Computed values

## Nb₃AuZn (No. 198)
r²SCAN results
computed electronic band gap: 0.00 eV

## Bi24O33(AsO4)2 (P222)
r²SCAN results
E_form: -1.33 eV atom⁻¹

## Cu₄ZrTe₄ (No. 121)
r²SCAN results
E_form: -0.39 eV atom⁻¹

## Nb₂C(221) slab (No. 60)
r²SCAN results
surface formation energy: 3.00 J/m²

## rutile TiO₂ (No. 136)
r2SCAN, of the electrons alone, at long wavelengths results
Δn: 0.231
n: 2.644
measured: size of the birefringence 0.287 (rutile, visible), refractive index 2.616 (rutile, at 589 nm, lower of two principal indices)

## HfO₂ (No. 29)
Boltzmann equation in r2SCAN results
r2SCAN BTE coherent share of κ_lat at 300 K: 3.39 %
r2SCAN Boltzmann-transport lattice thermal conductivity anisotropy (highest/lowest direction) at 300 K: 1.20
minimum principal component of κ_ph(300 K) from the BTE at the r²SCAN level: 10.26 W/mK
r2SCAN BTE mode-averaged phonon linewidth normalized by frequency at 300 K: 1.66 %
directionally averaged lattice thermal conductivity κ_L at 300 K from the r2SCAN phonon BTE: 11.02 W/mK
direction-averaged κ_L (r2SCAN, 300 K, 20 nm grains): 4.52 W/mK
measured: HfO2 (phase not stated): thermal conductivity 1.1 W/(m K) (298 K)

## Np2Ni3Si5 (Ibam)
r2SCAN, from the optical spectrum results
conduction-electron plasma energy: 1.90 eV

## Mg₂GaSbO₆ (No. 146)
a fit to the RPA's screening (on r2SCAN's bands) results
range-separation parameter: 1.46 Å⁻¹

## Cu₂ZnGeTe₂S₂ (No. 1), temperature: 300, bands: hse06, carriers: electrons, doping: 19
AMSET without the carriers' screening of phonons (r2SCAN's bands fitted to HSE06's, with spin-orbit coupling) results
n-type carrier mobility at 300 K computed with AMSET: 343 cm2/V·s
electron mobility μ_e at 300 K along the second-highest-mobility axis (AMSET): 354 cm2/V·s
POP share of the total electron scattering rate at 300 K (pure crystal): 83 %
inverse electron lifetime due to polar phonons in the impurity-free crystal at 300 K: 12.6 per ps
electron mobility at n = 10¹⁹ cm⁻³ and 300 K (AMSET): 177 cm2/V·s
electron conductivity σ_n at 300 K (10¹⁹ electrons/cm³, AMSET): 283 S/cm

## Zr₃IrN (No. 63)
r²SCAN results
room-temperature resistivity: 45.1 μΩ-cm

## Ti₂ZnIn (No. 123)
G₀W₀@r2SCAN results
G0W0 electron lifetime at 2 eV: 5.1 fs
G₀W₀ IMFP for 2 eV electrons: 1.2 nm
G₀W₀ IMFP for 5 eV electrons: 0.7 nm
G0W0 quasiparticle lifetime of holes 2 eV below the Fermi level: 5.6 fs
G0W0 hole inelastic mean free path at 2 eV: 2.2 nm

## zinc-blende InBi
r2SCAN+rVV10 results
shear modulus G: 17 GPa
Young's modulus: 44 GPa